Simulation summary

BEEF-vdW run on Y4SeS2 in R-3m, no. 166, (11-20)-oriented surface, thickness t = 9.6 Å finished: electronic density of states near the Fermi level (within about 0.2 eV) = 0.817 states/eV per atom
MS1 run on CsVS3, (100) film, about 10 Å thick (on the ordered crystal's own axes) finished: electronic density of states near the Fermi level (within about 0.2 eV) = 0.230 states/eV per atom, spin polarization ratio near the Fermi energy = 98.92 %, max. atomic spin moment m_s = 1.292 Bohr magnetons
r²SCAN run on Sc2PtPd in Fm-3m, no. 225 finished: electronic density of states near the Fermi level (within about 0.2 eV) = 0.598 states/eV per atom, ⟨v_F⟩ = 6.248 10⁵ m/s
v2-sregTM run on MgSc2N in P6_3/mmc, no. 194 finished: electronic density of states near the Fermi level (within about 0.2 eV) = 0.965 states/eV per atom
GGA-PBEsol run on Mg4GaSn in P4/mmm, no. 123, (101)-oriented surface, thickness t = 3.8 Å finished: electronic density of states near the Fermi level (within about 0.2 eV) = 0.546 states/eV per atom
r²SCAN run on SrPdNiGa5 in Imm2, no. 44, (010)-oriented surface, thickness t = 7.1 Å finished: electronic density of states near the Fermi level (within about 0.2 eV) = 0.500 states/eV per atom
OFR2 run on CdBiSb in P3m1, no. 156 finished: electronic density of states near the Fermi level (within about 0.2 eV) = 0.454 states/eV per atom
HSE run on MgFe4Rh5 in P4/mmm, no. 123 finished: electronic density of states near the Fermi level (within about 0.2 eV) = 0.213 states/eV per atom, spin polarization ratio near the Fermi energy = -27.64 %, max. atomic spin moment m_s = 3.699 Bohr magnetons
GGA-PBEsol run on ZnInGa in C2/m, no. 12, (001)-oriented surface, thickness t = 6.0 Å (remark: doubtful) finished: electronic density of states near the Fermi level (within about 0.2 eV) = 0.400 states/eV per atom
rev-vdW-DF2 run on 2H-niobium ditelluride finished: electronic density of states near the Fermi level (within about 0.2 eV) = 0.973 states/eV per atom
AM05 run on BaMg2Au in R3m, no. 160, (11-20)-oriented surface, thickness t = 9.6 Å finished: electronic density of states near the Fermi level (within about 0.2 eV) = 0.711 states/eV per atom
r2SCAN+D3(BJ)-ATM run on MgVN2 in R-3m, no. 166, (11-20)-oriented surface, thickness t = 8.7 Å finished: electronic density of states near the Fermi level (within about 0.2 eV) = 0.233 states/eV per atom, spin polarization ratio near the Fermi energy = 84.75 %, max. atomic spin moment m_s = 0.925 Bohr magnetons
HSE run on LaIrZn in Pnma, no. 62, (010)-oriented surface, thickness t = 8.3 Å finished: electronic density of states near the Fermi level (within about 0.2 eV) = 0.309 states/eV per atom
WC run on HfRuPtSi2 in I-4m2, no. 119, (100)-oriented surface, thickness t = 5.9 Å finished: electronic density of states near the Fermi level (within about 0.2 eV) = 0.719 states/eV per atom
WC run on BaCuGa2 in Cmcm, no. 63 finished: electronic density of states near the Fermi level (within about 0.2 eV) = 0.474 states/eV per atom
r2SCAN+SOC run on NbW2AlN4 in P3m1, no. 156 finished: electronic density of states near the Fermi level (within about 0.2 eV) = 0.380 states/eV per atom
HSE run on Y3PtZn2 in P-3m1, (11-20) surface, 9.8 Å film finished: electronic density of states near the Fermi level (within about 0.2 eV) = 0.497 states/eV per atom
r²SCAN run on LaCuIn2, (001)-oriented film, roughly 11 angstroms thick, using the ordered phase's crystallographic axes, outermost indium atoms replaced by cadmium finished: electronic density of states near the Fermi level (within about 0.2 eV) = 0.659 states/eV per atom
DFT-LDA run on ZrCuSn in P-6m2, no. 187 finished: electronic density of states near the Fermi level (within about 0.2 eV) = 0.463 states/eV per atom
HSE run on PtAl2, (311) film, about 7 Å thick, with In for the outermost Al finished: electronic density of states near the Fermi level (within about 0.2 eV) = 0.434 states/eV per atom
GGA-PBEsol run on Ti3Nb2Ru5 in P2/m, no. 10 finished: electronic density of states near the Fermi level (within about 0.2 eV) = 0.678 states/eV per atom, G_H = 86.54 GPa, VRH Young's modulus = 232.1 GPa, ν_VRH = 0.341, polycrystalline longitudinal sound velocity = 6.153 km s⁻¹, speed of sound (shear waves, polycrystal) = 3.025 km s⁻¹
optB88-vdW run on CaIrGa3 in I4mm, no. 107, (100)-oriented surface, thickness t = 4.2 Å finished: electronic density of states near the Fermi level (within about 0.2 eV) = 0.667 states/eV per atom
DFT-LDA run on YIr2O6 in P-31m, no. 162 (remark: not the ground state) finished: electronic density of states near the Fermi level (within about 0.2 eV) = 1.232 states/eV per atom, max. atomic spin moment m_s = 0.004 Bohr magnetons
DFT-LDA run on SrRh2Sn2 in I4/mmm, no. 139 finished: electronic density of states near the Fermi level (within about 0.2 eV) = 0.439 states/eV per atom